Calculated properties

formula; space group; system; method; remark; result
CuCdAlTe3; Cm; (010) surface, 4.3 Å film; hybrid DFT (HSE06); -; computed smallest direct gap 2.619 eV
Sn4Ge10SiC; P1; -; DFT (PBEsol); -; volume 23.7 Å³/atom
corundum-type In2S3; -; arsenic substitutional on sulfur (As_S), 1 in every 18 substituted; DFT (r2SCAN); -; substitution energy 2.29 eV
Sr6InAl; I4/mmm; (100) surface, 8.6 Å film; DFT (PBEsol); -; surface energy 0.47 J/m2
ScZr5Zn4 (110) surface; P4/mmm; 4.6-Å-thick slab; DFT (r2SCAN); -; surface energy 1.66 J/m2
HfTaAl4; F-43m; neutral Al-on-Hf antisite, 48-atom cell; rSCAN; -; density of states within about 0.4 eV of the Fermi level 0.418 states/eV per atom
VPt3S2Se6; Pm; two-dimensional structure, 1L; r²SCAN+D3(BJ); -; ionization energy 5.51 eV
Ba2Au3Sn4As; P-4m2; neutral barium-site vacancy (V_Ba), 30 atoms per supercell; TASK; -; density of states within about 0.4 eV of the Fermi level 0.390 states/eV per atom
FePt4Pd (110) surface; P4/mmm; 7.7-Å-thick slab; DFT-LDA; doubtful: it includes the strain energy of another functional's geometry; surface energy 2.47 J/m2
La2Ni; C2/m; -; DFT (PBEsol); -; volume 25.9 Å³/atom
V4Al5; I4/mmm; W substituting for V, 1 in 12; BEEF-vdW; -; density of states within about 0.4 eV of the Fermi level 0.744 states/eV per atom
MnFe2CoNi2 (110) surface; P4mm; 5.2-Å-thick slab; PET-OMat-S (machine-learned potential); -; surface energy 2.37 J/m2
CdZn2S3; R3m; -; DFT (r2SCAN); -; volume 21.4 Å³/atom
Ni3RuCo4Si3Ge; Pm; -; hybrid DFT (HSE06); -; net moment 0.52 μB/atom
HgSe; P42/mnm; gallium substitutional on mercury (Ga_Hg), 1 in every 16 substituted; r²SCAN+D4; doubtful; substitution energy -0.42 eV
Hf4ZrC2N3 (110) surface; I4mm; 4.6-Å-thick slab; HISS; -; computed band gap 0.00 eV
MgIrRhAl; F-43m; -; r²SCAN+D3(BJ); -; density of states within about 0.4 eV of the Fermi level 0.279 states/eV per atom
Pt3Cu4; C2/m; -; DFT (PBEsol); -; energy of formation -0.10 eV/atom
Sc4AsSbBi2; P2/m; tin substitutional on antimony (Sn_Sb), 1 in every 4 substituted; BEEF-vdW; doubtful: it includes the strain energy of another functional's geometry; substitution energy 1.03 eV
PtNi2Cu3 (11-20) surface; P-6m2; 5.2-Å-thick slab; HISS; -; computed band gap 0.00 eV
BaTeS3; Pnma; -; hybrid DFT (HSE06); -; volume 29.1 Å³/atom
La2Pd4InAl3; C222; neutral Pd-on-Al antisite (4-fold site), 30-atom cell, from the pure elements; DFT (r2SCAN); -; defect formation energy 0.21 eV
InSb5Te9; Cm; -; HSE06+D3; -; mean spacing of the layers 10.23 Å
Sr2Pt3Sn; R-3m; neutral strontium-site vacancy (V_Sr), 24 atoms per supercell; DFT (PBEsol); -; density of states within about 0.4 eV of the Fermi level 0.444 states/eV per atom
In2Al2BAs5; R3m; hafnium substitutional on indium (Hf_In) (site 2 of 2), 1 in every 8 substituted; MACE-MPA-0 (machine-learned potential); -; substitution energy -0.07 eV
Cd4ZnSe5 (11-20) surface; R3m; 8.5-Å-thick slab; DFT (PBEsol); -; surface energy 0.32 J/m2
CaGeO3 perovskite; Pnma; tellurium substitutional on calcium (Te_Ca), 1 in every 8 substituted; rev-vdW-DF2; -; "computed widest gap near the Fermi level 1.877 eV; computed gap between filled and empty levels 0.000 eV"
Ti3Ru2Sn3; P-62m; -; MACE-MPA-0 (machine-learned potential); -; bulk modulus 126 GPa
LaAg2Sn; P63/mmc; lead substitutional on tin (Pb_Sn), 1 in every 8 substituted; DFT (r2SCAN); -; "lattice constant a 4.823 Å; lattice constant c 9.638 Å; mean distance from the doped site to its 6 nearest neighbours 2.999 Å; change in volume per atom 0.451 %"
CoMnS3; P21/m; -; HISS; -; largest spin moment on one atom 3.753 μB
scheelite-type CaMoO4; I41/a; Ta substituting for Ca, 1 in 4; DFT (r2SCAN); doubtful: the result may have an error that comes from the set-up or the analysis; largest spin moment on one atom 0.595 μB
Ba3HfSn2O9; P-3m1; sodium substitutional on barium (Na_Ba) (site 2 of 2), 1 in every 9 substituted; DFT (r2SCAN); -; largest spin moment on one atom 0.048 μB